Compound; Space group; Functional; Remark; Largest atom-resolved magnetic moment [μB]; Saturation magnetization [T]; Magnitude of the spin polarization at the Fermi level [%]; Energy by which FM order is favored over the best competing order [meV per magnetic atom]
Ta2VN4; I-4m2; DFT-r2SCAN; the magnetic order is undecided; 1.13; 0.21; 45; 3.5
SrFe4C3; P4/mmm; DFT-PBEsol; the magnetic order is undecided; 0.78; 0.00; 0.00; -1